Computed values

Ag1 Mn4 Ti5 (space group P4/mmm), no spin / r2SCAN / volume per atom 14 Å^3/atom